{"compound": "dititanium carbide (Ti₂C)", "space_group": "#227", "system": "S on the C site (S_C), 25% S substitution", "method": "LDA (VWN)", "density of states N(E) averaged over approximately E_F ± 0.4 eV [states/eV per atom]": 0.852}
{"compound": "Hf3Zr2N5", "space_group": "Cm", "method": "PBEsol", "density of states N(E) averaged over approximately E_F ± 0.4 eV [states/eV per atom]": 0.339}
{"compound": "trimolybdenum phosphide (Mo₃P)", "space_group": "#5", "system": "As on the P site (As_P), 1/8 substitution", "method": "PBEsol", "density of states N(E) averaged over approximately E_F ± 0.4 eV [states/eV per atom]": 0.696}
{"compound": "STeW", "space_group": "#216", "method": "v2-sregTM", "density of states N(E) averaged over approximately E_F ± 0.4 eV [states/eV per atom]": 0.658}
{"compound": "AlNTi₂ MAX phase", "method": "PBEsol", "density of states N(E) averaged over approximately E_F ± 0.4 eV [states/eV per atom]": 0.442}
{"compound": "NpN", "space_group": "Fm-3m", "system": "Ti substituting for Np, 1 in 16", "method": "r²SCAN", "density of states N(E) averaged over approximately E_F ± 0.4 eV [states/eV per atom]": 0.910, "degree of spin polarisation around E_F [%]": 56.57, "total spin moment per cell [μ_B]": 54.31, "maximum local spin moment [μ_B]": 3.125}
{"compound": "La₂P₄PtRh₃", "space_group": "#21", "method": "r²SCAN+SOC", "density of states N(E) averaged over approximately E_F ± 0.4 eV [states/eV per atom]": 0.497}
{"compound": "Al₃MoNbTi₃", "space_group": "#99", "method": "r²SCAN", "density of states N(E) averaged over approximately E_F ± 0.4 eV [states/eV per atom]": 0.918}
{"compound": "IrSrZn₂", "space_group": "#160", "system": "Pt on the Ir site (Pt_Ir), 1/8 substitution", "method": "r²SCAN", "remark": "doubtful", "density of states N(E) averaged over approximately E_F ± 0.4 eV [states/eV per atom]": 0.427}
{"compound": "Ge₂Mo₂Ru₃Si₃", "space_group": "#10", "system": "neutral vacancy on the Ru sublattice (V_Ru) (next to 2 Ge, 2 Mo, 4 Ru and 6 Si), 30-atom simulation cell", "method": "HISS", "density of states N(E) averaged over approximately E_F ± 0.4 eV [states/eV per atom]": 0.390}
{"compound": "Ge₂MoSi₆W₃", "space_group": "#12", "method": "HSE06", "density of states N(E) averaged over approximately E_F ± 0.4 eV [states/eV per atom]": 0.077}
{"compound": "Pd₅Ti₄Zn", "space_group": "#123", "method": "r²SCAN", "density of states N(E) averaged over approximately E_F ± 0.4 eV [states/eV per atom]": 0.986}
{"compound": "Se₄Ti₅", "space_group": "#87", "system": "B on the Se site (B_Se), 1/12 substitution", "method": "r²SCAN", "density of states N(E) averaged over approximately E_F ± 0.4 eV [states/eV per atom]": 0.803}
{"compound": "IrMg₆Pd₂", "space_group": "#164", "system": "neutral vacancy on the Mg sublattice (V_Mg) (next to 1 Ir, 3 Mg and 3 Pd), 36-atom simulation cell", "method": "r²SCAN", "density of states N(E) averaged over approximately E_F ± 0.4 eV [states/eV per atom]": 0.377}
{"compound": "C₃N₂Ti₆", "space_group": "#12", "system": "B on the C site (B_C) (site 1 of 2), 1/9 substitution", "method": "HSE06", "density of states N(E) averaged over approximately E_F ± 0.4 eV [states/eV per atom]": 0.278}
{"compound": "AgAl₃Ni₂", "space_group": "#123", "system": "neutral N interstitial (Nᵢ), 24-atom simulation cell", "method": "PBEsol", "density of states N(E) averaged over approximately E_F ± 0.4 eV [states/eV per atom]": 0.373}
{"compound": "N₂PSbTi₄", "space_group": "#187", "system": "C on the P site (C_P), 1/4 substitution", "method": "HSE06", "density of states N(E) averaged over approximately E_F ± 0.4 eV [states/eV per atom]": 0.443}
{"compound": "2H-tantalum disulphide", "system": "Te on the S site (Te_S), 1/16 substitution", "method": "r²SCAN+D3(BJ)", "remark": "doubtful: the cells may differ in a second way, such as a distortion that only some of them made, so their differences needn't come from the stated change", "density of states N(E) averaged over approximately E_F ± 0.4 eV [states/eV per atom]": 0.550}
{"compound": "Ga₂SiV₅", "space_group": "#69", "method": "HSE06", "density of states N(E) averaged over approximately E_F ± 0.4 eV [states/eV per atom]": 0.400}
{"compound": "Fe₂Nb₈PdSb₄", "space_group": "#5", "method": "optB88-vdW", "density of states N(E) averaged over approximately E_F ± 0.4 eV [states/eV per atom]": 0.778}
{"compound": "O₆RhRuSr₂", "space_group": "#148", "method": "PBEsol", "remark": "doubtful: the moment doesn't fit the electron count, so bands are partly filled on this k-mesh", "density of states N(E) averaged over approximately E_F ± 0.4 eV [states/eV per atom]": 0.450, "degree of spin polarisation around E_F [%]": -6.85, "maximum local spin moment [μ_B]": 1.356}
{"compound": "Ba2Pd3AuSn4", "space_group": "P-4m2", "method": "vdW-DF2", "density of states N(E) averaged over approximately E_F ± 0.4 eV [states/eV per atom]": 0.551}
{"compound": "AlGa₂Pt₂", "space_group": "#164", "system": "Sn on the Ga site (Sn_Ga), 1/18 substitution", "method": "HISS", "density of states N(E) averaged over approximately E_F ± 0.4 eV [states/eV per atom]": 0.152}
{"compound": "Zr6BiSb", "space_group": "Pm-3", "system": "As substituting for Bi, 1 in 4", "method": "LDA", "density of states N(E) averaged over approximately E_F ± 0.4 eV [states/eV per atom]": 1.320}
{"compound": "C₅Ti₈", "space_group": "#166", "method": "PBEsol", "density of states N(E) averaged over approximately E_F ± 0.4 eV [states/eV per atom]": 0.501}
{"compound": "beta-MoB2", "space_group": "R-3m", "method": "OFR2", "density of states N(E) averaged over approximately E_F ± 0.4 eV [states/eV per atom]": 0.298}
{"compound": "Cu2Sb-type manganese aluminum germanide", "system": "Bi on the Ge site (Bi_Ge), 1/8 substitution", "method": "PBEsol", "density of states N(E) averaged over approximately E_F ± 0.4 eV [states/eV per atom]": 0.562, "degree of spin polarisation around E_F [%]": -40.72, "total spin moment per cell [μ_B]": 13.12, "maximum local spin moment [μ_B]": 1.946}
{"compound": "MnCoFe6Pt2Ni6", "space_group": "Cm", "method": "HSE06", "density of states N(E) averaged over approximately E_F ± 0.4 eV [states/eV per atom]": 0.347, "degree of spin polarisation around E_F [%]": -44.23, "maximum local spin moment [μ_B]": 3.876}
{"compound": "Ca₂PdSrY", "space_group": "#123", "system": "neutral Sr self-interstitial (Srᵢ), 30-atom simulation cell", "method": "PBEsol", "density of states N(E) averaged over approximately E_F ± 0.4 eV [states/eV per atom]": 1.048}
{"compound": "Fe3Co3Ga2", "space_group": "Pmmm", "system": "Pt substituting for Fe (next to 4 Fe and 4 Ga), 8.33% Pt", "method": "r²SCAN", "density of states N(E) averaged over approximately E_F ± 0.4 eV [states/eV per atom]": 0.449, "degree of spin polarisation around E_F [%]": -27.53, "total spin moment per cell [μ_B]": 46.52, "maximum local spin moment [μ_B]": 3.035}
{"compound": "HfSnS2Te2", "space_group": "P-3m1", "method": "OFR2", "remark": "doubtful", "density of states N(E) averaged over approximately E_F ± 0.4 eV [states/eV per atom]": 0.197}
{"compound": "AlCd₂Mg₃Sc₂", "space_group": "#71", "method": "LAK", "density of states N(E) averaged over approximately E_F ± 0.4 eV [states/eV per atom]": 0.424}